Simulation summary

Task: estimate the r2SCAN meta-GGA result for the neutral B vacancy in As1 B2 Nb5 (space group Fmmm, No. 69) (periodic cell with 32 atoms).
Answer: largest shift of a host atom 0.110 Å

Task: estimate the r2SCAN meta-GGA result for As1 Ga6 P5 (space group C2, No. 5).
Answer: volume 20.6 Å³ per atom

Q: What does r2SCAN+D3(BJ) give for an atomically thin sheet of Bi2 S3 Sb4 Te6 (space group Cm, No. 8) (1L) (remark: doubtful)?
A: The electron affinity is 4.48 eV.

Task: estimate the HISS result for a thin (010)-oriented layer of Co-Pt-Cu compound Co5Pt6Cu (t_film ≈ 11 Å, surface ∥ parent {110}_tet).
Answer: calculated band gap 0.00 eV

Task: estimate the HSE06 hybrid DFT result for SnPO3F (space group P21/c).
Answer: calculated smallest direct gap 4.452 eV

Task: estimate the WC result for a (11-20) slab of magnesium mercury beryllium sulfide (MgHgBeS3) (space group P3m1, No. 156) (7.7 Å thick).
Answer: ionization energy 5.86 eV

Task: estimate the r2SCAN meta-GGA result for a (11-20) slab of cesium mercury thallium chloride (CsHgTlCl6) (space group P312, No. 149) (3.4 Å thick).
Answer: surface energy 0.09 J/m²

Q: What does r2SCAN meta-GGA give for a (0 0 1) slab of Cr-Ag compound CrAg8 (space group I4/mmm, No. 139) (6.1 Å thick)?
A: The calculated band gap is 0.00 eV.

Task: estimate the r2SCAN meta-GGA result for the (110) surface of SrReO3 (space group C2/m) (15.6 Å film).
Answer: mean distance to the nearest neighbour 1.998 Å, distance between the film's outermost nuclei 14.45 Å and shortest distance between two atoms 1.787 Å

Q: What does BEEF-vdW give for a thin (100)-oriented layer of Y-Au compound YAu (around 11 angstroms thick, outermost gold swapped out for cobalt)?
A: The density of states within about 0.2 eV of the Fermi level is 0.769 states/eV per atom, the spin polarisation near the Fermi level is -6.34 % and the largest spin moment on one atom is 1.173 μB.

Q: What does HSE06 hybrid DFT give for a (11-20) slab of AlB2 (aluminum diboride) (space group P6/mmm, No. 191) (9.0 Å thick) (remark: doubtful: it includes the strain energy of another functional's geometry)?
A: The surface energy is 2.32 J/m².

Task: estimate the r2SCAN meta-GGA result for Sn incorporated on the vanadium sublattice in gamma-vanadium dihydride (substituted fraction x = 1/16) (remark: doubtful).
Answer: density of states within about 0.4 eV of the Fermi level 0.371 states/eV per atom, spin polarisation near the Fermi level -17.52 % and net spin moment of the cell 16.28 μB